At the r2SCAN level, BiHgF5 (C2/c) shows an electron DOS effective mass of 3.4 m0, an effective DOS Nc (T = 300 K) of 1.6e+20 cm^-3, a CB1–CB2 separation of 0.81 eV, a hole effective mass of 2.6 m0, a hole density-of-states effective mass of 6.7 m0 and a hole effective density of states (Nv) at 300 K of 4.4e+20 cm^-3.
At the r2SCAN+rVV10 level, C20H5F5 (P-1) shows an electron DOS effective mass of 10 m0, an effective DOS Nc (T = 300 K) of 8.2e+20 cm^-3, a CB1–CB2 separation of 0.04 eV, a hole effective mass of 21 m0, a hole density-of-states effective mass of 11 m0 and a hole effective density of states (Nv) at 300 K of 9.3e+20 cm^-3.
At the r2SCAN+rVV10 level, CaSnSeS (Pmm2) shows an electron DOS effective mass of 0.40 m0, an effective DOS Nc (T = 300 K) of 6.4e+18 cm^-3, a CB1–CB2 separation of 0.22 eV, a hole effective mass of 0.064 m0, a hole density-of-states effective mass of 0.061 m0 and a hole effective density of states (Nv) at 300 K of 3.8e+17 cm^-3.
According to r2SCAN, Li2CaSiS4 (I-42m) has an electron DOS effective mass of 0.48 m0, an effective DOS Nc (T = 300 K) of 8.5e+18 cm^-3, a CB1–CB2 separation of 1.34 eV, a hole effective mass of 0.80 m0, a hole density-of-states effective mass of 0.79 m0 and a hole effective density of states (Nv) at 300 K of 1.7e+19 cm^-3.